Computed values

MoCl5 adsorbed on α-cristobalite SiO2(101) surface with 4.9 OCH3 groups per nm² (cell footprint 1.63 nm²) was studied in optB88-vdW//r²SCAN+rVV10 (remark: not checked against measurements), where its energy change on adsorption of the intact molecule (negative if bound) equals -0.89 eV. Within transition-state theory on r²SCAN+rVV10, the reaction [C4H9S]* + MoO2Cl2 → Cl* + [C4H9S]MoO2Cl at a full inhibitor layer of butanethiol (bound by BuSH → C4H9S* + ½ H2; 5.6 per nm²) on Cu(110) (clean surface) (supercell area 1.08 nm², p_gas = 10 Pa) (remark: not checked against measurements; a lower path may exist; from a constrained structure, not a true saddle; the top may be a constrained point on the way into the layer; with estimated vibrations) is found to have a log10 of the prefactor of the reaction from the adsorbed state in s⁻¹ at 400 °C of 12.8 and a lg(k/s⁻¹) for the reaction starting from the adsorbed state, 400 °C of -2.5. Within transition-state theory on r²SCAN+rVV10, tris(acetylacetonato)rhodium adsorbed on a full inhibitor layer of aniline (bound by aniline → C6H6N* + ½ H2; 1.9 per nm²), less one molecule per cell, on Ru(0001) (clean surface) (supercell area 1.57 nm², p_gas = 10 Pa) (remark: not checked against measurements; with estimated vibrations) is found to have a log10 θ_eq of the intact molecule at 250 °C, neglecting reactions of 0.0. Within transition-state theory on ωB97M-V//r²SCAN+rVV10, the reaction [C6H6N]* + Hf(OiPr)4 → OiPr* + [C6H6N]Hf(OiPr)3 (Hf(OiPr)4 = tetraisopropoxohafnium) at a full inhibitor layer of aniline (bound by aniline + OH* → C6H6N* + H2O; 4.2 per nm²) on amorphous HfO2 with 6.7 OH per nm² (1.19 nm² cell, gas at 10 Pa) (remark: not checked against measurements; crowded by its periodic images; from a constrained structure, not a true saddle; one patch of a glass that a learned potential made; with estimated vibrations) is found to have an Arrhenius activation energy for reaction from the adsorbed state (250 °C) of 1.28 eV and a lg(k/s⁻¹) for the reaction starting from the adsorbed state, 250 °C of -1.4. RuO4 adsorbed on a full inhibitor layer of 1-hexyne (bound by BuCCH → C6H9* + ½ H2; 5.6 per nm²) on bare TiN(100) (1.78 nm² cell, gas at 10 Pa) was studied in transition-state theory on rev-vdW-DF2//r²SCAN+rVV10 (remark: not checked against measurements; it binds more strongly between the inhibitors; its electronic state is in doubt; the adsorbed precursor is ionized, so this holds only at about one per cell; with estimated vibrations), where its log10 θ_eq of the intact molecule at 250 °C, neglecting reactions equals -5.6. The reaction MoO2Cl2 → MoO2Cl* + Cl* at a full inhibitor layer of butanethiol (bound by BuSH → C4H9S* + ½ H2; 6.1 per nm²), less one molecule per cell, on W(110) (clean surface) (cell footprint 1.48 nm²) was studied in r²SCAN+rVV10 (remark: not checked against measurements; the inhibitors move aside, over an unknown barrier; the reference layer relaxed to a lower form), where its reaction energy from the separated reactants to the adsorbed products equals -4.06 eV. Within transition-state theory on HSE06-D3(BJ)//r²SCAN+rVV10, the reaction Mo(PhEt)(PhEt·H)* + H2 → MoH(PhEt)* + PhEt·H2 on β-Si3N4(0001) with 6.0 OH and 6.0 NH per nm², carrying the product of O-H* + Mo(PhEt)2 → O-Mo(PhEt)(PhEt·H)* (supercell area 1.50 nm², p_gas = 10 Pa) (remark: not checked against measurements; a higher saddle may lie on the way; a lower path may exist; the reference surface relaxed to a lower form; the slab has a lower form; the surface rearranged as it relaxed; with estimated vibrations) is found to have an Arrhenius activation energy for reaction from the adsorbed state (250 °C) of 1.02 eV, a lg(k/s⁻¹) for the reaction starting from the adsorbed state, 250 °C of 1.2, a base-10 logarithm of the reverse rate coefficient in s⁻¹ at 250 °C of 9.8 and a log10 γ (γ = reaction probability per collision) at 250 °C of -11.5.